{"compound": "a free-standing (101) film of 12 cation layers cut from polar orthorhombic (Pca21) HfO2", "system": "polar axis c, 1×2 cell, with 1 × (O²⁻ added on the positive face and O²⁻ taken off on the negative face) per 73 Å² cell", "method": "one-shot HSE06 on r2SCAN+rVV10 orbitals and geometries", "remark": "this method missed its lab check; the k-mesh can miss a band edge", "ionisation energy from the bulk band edge (polarisation's positive face) [eV]": 8.01, "E_vac − E_VBM(bulk) at the negative polar surface [eV]": 7.18}
{"compound": "a free-standing (110) film of 8 cation layers cut from polar orthorhombic (Pca21) ZrO2", "system": "polar axis c, with 3 NH3 taken up on each face per 37 Å² cell", "method": "r2SCAN+rVV10", "remark": "not checked against measurements; some molecules are loosely bound and turn easily; sensitive to the arrangement of H; the k-mesh can miss a band edge", "average ionization potential of the two surfaces [eV]": 5.24, "electron affinity χ (two-surface average) [eV]": 0.96, "computed bandgap energy (counting any surface states) [eV]": 4.3}
{"compound": "free-standing (010) slab of monoclinic (P21/c) Hf0.5Zr0.5O2 with 6 cation layers", "system": "alternating Hf/Zr layers, coverage of 1 HCl per 27 Å² surface cell on each side", "method": "HSE06 on r2SCAN+rVV10 geometries", "remark": "not checked against measurements; sensitive to the arrangement of H; the k-mesh can miss a band edge", "ionisation potential referenced to the higher of the two faces' vacuum levels [eV]": 8.65, "depth of the valence band maximum below the lower of the two surface vacuum levels [eV]": 8.61, "EEA on the high-vacuum-level side of the film [eV]": 3.62, "EA (lower-vacuum-level face) [eV]": 3.57, "computed bandgap energy (counting any surface states) [eV]": 5.0}